According to PBEsol, In3AlP3As (space group Cm) (on the lattice of In3AlP3Sb) (remark: without LO-TO splitting) has a top zone-centre optical mode of 378 cm-1.
At the r2SCAN level, Pd$_{2}$TiCa (space group P4/mmm) (remark: doubtful) shows an average v$_{F}$ of 3.415 10⁵ m/s.
At the PBEsol level, Zr$_{2}$CaSrO$_{6}$ (space group Pmc2$_{1}$) (remark: without LO-TO splitting) shows a top zone-centre optical mode of 768 cm-1.
According to revTPSS, Cr$_{2}$Ti (space group Fd$\bar{3}$m) (+1.5% biaxial strain in the (001) plane) has an electronic DOS in a window of about ±0.2 eV centered on the Fermi energy of 0.545 states/eV per atom, an energy relative to the unstrained structure of 4.618 meV per atom and a mean biaxial stress (tension positive) of 4.211 GPa.